Calculated properties

- trigonal Bi2Pt3Te4 (P-3m1, #164): r2SCAN+D4 formation energy per atom -0.4 eV atom⁻¹
- hexagonal W4Ga2C3 (P-6m2, #187): r2SCAN formation energy per atom -0.1 eV atom⁻¹